First-principles data

Crystal & Symmetry & Functional & Remark & E$_{mix}$ (ref. BaSrSnGe and BaSrPbGe, both Amm2) [meV atom⁻¹] \\
\hline
Ba$_3$Ge$_3$PbSn$_2$Sr$_3$ & C2 & HSE06 & doubtful: it includes the strain energy of another functional's geometry & 0.264 \\
Ba3Sr3SnPb2Ge3 & C2 & optB86b-vdW & doubtful: it includes the strain energy of another functional's geometry & 0.209 \\